Calculated properties

With r2SCAN+rVV10, we obtain for tetragonal BaRuB [#129] an E_hull of 0.0 meV/atom, an atomisation energy per atom of 5.36 eV per atom, a density of states at the Fermi level of 0.54 per eV per atom, a band-structure Sommerfeld coefficient γ_band of 3.78 mJ/(mol K²) and a theoretical density of 5.47 g/cc.